cupric oxide [Cmce], +1% uniaxial strain along [100], other dimensions held | LDA | density of states within about 0.2 eV of the Fermi energy: 0.760 states/eV per atom
molybdenum disulphide [P42/mnm] | SCAN | density of states within about 0.2 eV of the Fermi energy: 0.589 states/eV per atom
Ta4Co5 [I4/mmm] | LDA | density of states within about 0.2 eV of the Fermi energy: 1.009 states/eV per atom
InGa3N2As2 [Cm], at 3 GPa | r2SCAN | density of states within about 0.2 eV of the Fermi energy: 0.062 states/eV per atom
RuCoAl2 [P4/mmm], on the lattice of FeCoAl2 | LDA+SOC | density of states within about 0.2 eV of the Fermi energy: 0.593 states/eV per atom | highest spin moment of any atom: 0.000 μ_B
ScBi2Se4 [R-3m] | optB88-vdW | density of states within about 0.2 eV of the Fermi energy: 0.458 states/eV per atom | elastic stiffness c11: 73.58 GPa | elastic stiffness c12: 27.18 GPa | elastic stiffness c13: 26.63 GPa | elastic stiffness c33: 70.74 GPa | elastic stiffness c44: 0.83 GPa
AlNi5 [Cmmm] | PBEsol | density of states within about 0.2 eV of the Fermi energy: 1.156 states/eV per atom | spin polarisation in the vicinity of the Fermi level: -41.31 % | highest spin moment of any atom: 0.263 μ_B
TaTiCo3Cu [R3m], +0.8% uniaxial strain along [0001] | r2SCAN+SOC | density of states within about 0.2 eV of the Fermi energy: 1.179 states/eV per atom | strain-induced change in total energy: 0.855 meV per atom | axial stress under uniaxial loading (tensile positive): 2.509 GPa
W5Mn3 [I4/mmm], on the lattice of Fe5Mn3 | MS-B86bl | density of states within about 0.2 eV of the Fermi energy: 0.707 states/eV per atom
Ti3Ru2Al [P4/mmm] | TM | density of states within about 0.2 eV of the Fermi energy: 0.684 states/eV per atom
LaCoPb2 [Cmcm] | PBEsol | density of states within about 0.2 eV of the Fermi energy: 0.682 states/eV per atom
Pb2CSn [Ama2], +1.5% biaxial strain in the (001) plane | GAM | density of states within about 0.2 eV of the Fermi energy: 0.333 states/eV per atom